## HfMo2O6 (hafnium molybdenum oxide) in P21/c
DFT-r2SCAN results
theoretical density: 7.49 g/cm3
cohesive energy of the solid: 6.49 eV per atom
electronic DOS g(EF): 0.138 per eV per atom

## Y4MnFe3O12 (yttrium manganese iron oxide) in P21/c
DFT-HSE06 results
calculated bandgap: 2.34 eV

## SiI4 in Pa-3
DFT-r2SCAN results
formation enthalpy: -0.43 eV per atom
measured: formation enthalpy -189.5 kJ/mol (298 K)

## Ba3BiO6 in P21/c
DFT-r2SCAN results
remark: the magnetic order is undecided
magnetic moment: 0.10 μB per atom